Computed values

PET-OMat-S (machine-learned potential) predicts that the (10-10) surface of ScIrGa in P-62m (12.1 Å film) has a surface energy of 1.42 J/m2.